Calculated properties

With LAK, we obtain for the (001) surface of Na2AgCl3 in I4/mmm (8.3 Å film) an EA of 2.32 eV.
Calculations on a SrCa2O3(10-10) slab in P-3m1 (d_slab = 12.0 Å) with DFT-PBEsol yield an EA of 2.33 eV.
With MS-B86bl, we obtain for a nanosheet of GaSeF in Pnnm (1 ML) an EA of 4.20 eV.
With DFT-HSE06, we obtain for a cristobalite-type GeO2(001) slab in P4_12_12 (d_slab = 9.0 Å) an EA of 5.23 eV.
With DFT (LDA), we obtain for a nanosheet of Mo5Se9Te in Cm (1 ML) (remark: doubtful) an EA of 4.26 eV.
With DFT-r2SCAN, we obtain for a nanosheet of BiRhBr6 an EA of 4.83 eV.
With SCAN, we obtain for a neutral Se-on-S antisite in a sheet of ZnPSeS2 (30-atom cell) an EA of 3.70 eV.
Calculations on a Cd4ZnSTe4(100) slab in Imm2 (d_slab = 4.4 Å) with DFT-r2SCAN yield an EA of 3.47 eV.
Calculations on a Mg2HgZn2Se5(100) slab in I-4m2 (d_slab = 6.2 Å) with DFT-PBEsol yield an EA of 3.98 eV.
With SCAN, we obtain for a Cs3Cl2Br(10-10) slab in P-3m1 (d_slab = 12.8 Å) an EA of 1.28 eV.
With sX-LDA, we obtain for Ti at the Hf position in a sheet of HfS2 (with 6.25% titanium) an EA of 5.42 eV.
With r2SCAN+D3(BJ), we obtain for a Bi3AsS3(010) slab in P2_1/m (d_slab = 10.3 Å) an EA of 4.53 eV.
With r2SCAN+SOC, we obtain for a RbSrCl3(001) slab in Pnma (d_slab = 15.2 Å) an EA of 1.60 eV.
With DFT-HSE06, we obtain for a CsRbAuCl(11-20) slab in R3m (d_slab = 14.4 Å) an EA of 1.61 eV.
Calculations on a sheet of PtPd2Te3Se3 with GAM (remark: doubtful) yield an EA of 3.98 eV.
Calculations on a RbCaF3(100) slab in P4/mbm (d_slab = 12.5 Å) with DFT (LDA) yield an EA of 1.20 eV.
With EV93, we obtain for a Sc2S3(10-10) slab in R-3c (d_slab = 7.4 Å) an EA of 4.14 eV.
Calculations on a ScIrO4(001) slab in P2_1/c (d_slab = 3.5 Å) with DFT-HSE06 yield an EA of 5.21 eV.
Calculations on the (110) surface of half-Heusler TiNiGe in F-43m (11.9 Å film) with DFT-PBEsol yield an EA of 4.07 eV.
With DFT-r2SCAN, we obtain for the (11-20) surface of CuCrS2 in R3m (6.9 Å film) an EA of 4.97 eV.
With DFT-r2SCAN, we obtain for a cubic Rb3Bi(110) slab in Fm-3m (d_slab = 15.8 Å) an EA of 2.27 eV.
Calculations on an orthorhombic antiperovskite Ba3SiO(001) slab (d_slab = 11.1 Å) with SG4 yield an EA of 1.39 eV.
Calculations on the (010) surface of CuBiO2 in C2/m (7.2 Å film) with HISS yield an EA of 2.67 eV.
Calculations on a nanosheet of PtSSe in P-3m1 (thickness of 4 layers) with r2SCAN+D3(BJ) yield an EA of 5.22 eV.
Calculations on a GaAl3P2Sb2(010) slab in Cm (d_slab = 6.2 Å) with DFT-HSE06 yield an EA of 4.82 eV.
Calculations on a Sr2CaIn2As4(110) slab in C2/m (d_slab = 8.1 Å) with WC yield an EA of 3.98 eV.
Calculations on a Na3Tl2Br5(100) slab in C2/m (d_slab = 6.3 Å) with DFT-HSE06 yield an EA of 2.64 eV.
With DFT-r2SCAN, we obtain for a nanosheet of WMoS2Se2 in C2/m (1 ML) (remark: doubtful) an EA of 3.55 eV.
Calculations on a K2PdS2(100) slab in Pbam (d_slab = 10.2 Å) with HISS yield an EA of 3.02 eV.
With DFT-r2SCAN, we obtain for a nanosheet of TaGaOCl4 in C2 (thickness of 2 layers) an EA of 5.01 eV.
With SCAN, we obtain for a Ba2SeTe(100) slab in Pmmn (d_slab = 11.9 Å) an EA of 2.31 eV.
With HSE12s, we obtain for a (001)-oriented film of LuVO4 (thickness: approx. 8 Å, indexing: ordered cell) an EA of 4.51 eV.